[DFT (PBEsol)] MoTa3 in Pmma, orthorhombic: electronic density of states near the Fermi level (within about 0.2 eV) = 0.922 states/eV per atom
[hybrid DFT (HSE06)] (0001) SnPd6Ca2 surface in P-3m1, trigonal, slab thickness = 11.9 Å: electronic density of states near the Fermi level (within about 0.2 eV) = 0.187 states/eV per atom
[SOGGA] (110) PdNbTi2 surface in P4/mmm, tetragonal, slab thickness = 6.7 Å: electronic density of states near the Fermi level (within about 0.2 eV) = 1.604 states/eV per atom
[DFT (PBEsol)] (100) ZnAu2MgBa surface in I-4m2, tetragonal, slab thickness = 8.7 Å (remark: doubtful): electronic density of states near the Fermi level (within about 0.2 eV) = 0.551 states/eV per atom
[DFT (r2SCAN)] (100) Ga3CuGd surface in I4mm, tetragonal, slab thickness = 4.1 Å (remark: doubtful): electronic density of states near the Fermi level (within about 0.2 eV) = 0.345 states/eV per atom
[DFT (r2SCAN)] TaMo6 in R-3, (11-20) surface, 5.9 Å film: electronic density of states near the Fermi level (within about 0.2 eV) = 1.122 states/eV per atom
[hybrid DFT (HSE06)] PtSrBaSi, (11-20) thin film, roughly 11 angstroms thick, using the ordered phase's crystallographic axes: electronic density of states near the Fermi level (within about 0.2 eV) = 0.605 states/eV per atom
[DFT (r2SCAN)] (10-10) Al3PdCa2 surface in P63/mmc, hexagonal, slab thickness = 4.8 Å: electronic density of states near the Fermi level (within about 0.2 eV) = 0.842 states/eV per atom
[r2SCAN+rVV10] (100) Al2Ga2Ca surface in P4/nmm, tetragonal, slab thickness = 4.3 Å (remark: doubtful): electronic density of states near the Fermi level (within about 0.2 eV) = 0.348 states/eV per atom
[HSEsol] (10-11) GaIn2Sr4 surface in R-3m, rhombohedral, slab thickness = 14.3 Å: electronic density of states near the Fermi level (within about 0.2 eV) = 0.803 states/eV per atom
[HSEsol] Fe5Ti4Zr in P4/mmm, tetragonal: electronic density of states near the Fermi level (within about 0.2 eV) = 0.143 states/eV per atom
[DFT (PBEsol)] Sc2SiSe in R-3m, (10-10) surface, 10.9 Å film: electronic density of states near the Fermi level (within about 0.2 eV) = 0.503 states/eV per atom
[DFT (r2SCAN)] (110) InY3Mg2 surface in P4/mmm, tetragonal, slab thickness = 8.0 Å: electronic density of states near the Fermi level (within about 0.2 eV) = 1.029 states/eV per atom
[DFT (LDA)] UPt in R-3m, (11-20) surface, 7.1 Å film: electronic density of states near the Fermi level (within about 0.2 eV) = 2.603 states/eV per atom, spin polarisation near the Fermi level = 27.67 %, maximum site-projected spin moment = 1.530 μB
[optB86b-vdW] (100) MnGe2 surface in I4/mcm, tetragonal, slab thickness = 11.7 Å: electronic density of states near the Fermi level (within about 0.2 eV) = 0.695 states/eV per atom, spin polarisation near the Fermi level = -10.91 %, maximum site-projected spin moment = 3.018 μB
[DFT (PBEsol)] Nb2TiCN2 in I4/mmm, tetragonal: electronic density of states near the Fermi level (within about 0.2 eV) = 0.384 states/eV per atom, polycrystalline shear modulus in the Voigt-Reuss-Hill approximation = 165.5 GPa, VRH-averaged elastic modulus E = 418.5 GPa, stiffness matrix element C11 = 541.1 GPa, stiffness matrix element C12 = 293.0 GPa, stiffness matrix element C13 = 124.5 GPa